DFT results

crystal & case & functional & remark & Ga–Sb separation at the saddle point (shortest of 3 bonds broken in the reaction) [Å] & Ga–Sb separation at the saddle point (longest of 3 bonds broken in the reaction) [Å] & ω$_{imag}$ at the TS, lower bound on its absolute value [cm^-1] \\
\hline
bare GaSb(110) surface & etch step (*Sb)2(*SbF)GaF → the surface without it + GaF(g) (GaF leaving; once the site has reacted with 1 F2), 1.58 nm² surface cell & r2SCAN+rVV10 & it's only for a move to another site; the saddle may be that of another motion & 2.94 & 5.16 & 91 \\